compound, system, functional, shortest nonbonded distance from adsorbate F to surface Ge [Å], largest change in C-F bond length on adsorption [Å], largest change in C-H bond length on adsorption [Å]
"CHF3 adsorbed on Ge(100)-(2×1), with one H on each dimer atom", "coverage 0.78 per nm², intact", r²SCAN+rVV10, 3.41, 0.006, 0.000